Within r²SCAN, Ta6CoAl2 (P-62m, no. 189) is found to have a small-sphere absorption in water over the 400–700 nm range of 12 μm²/μm³ and a small-sphere absorption in water over the 700–1350 nm range of 4.0 μm²/μm³.